* InGaZnO₄ quenched into the amorphous state at 270 K ps⁻¹, O atom (bonded to 2 In and 1 Ga; 3.24 Å from the defect) at an O vacancy (charge +2; the missing O was bonded to 1 In and 2 Ga; nearest metals Ga at 1.6 Å, Ga at 2.1 Å, In at 2.3 Å, In at 3.3 Å and Zn at 3.6 Å): HSE06 on r2SCAN geometries (remark: such values missed their lab check; a learned potential made the glass; includes a lasting rearrangement of the glass) quadrupole coupling C_Q of ¹⁷O 5.96 MHz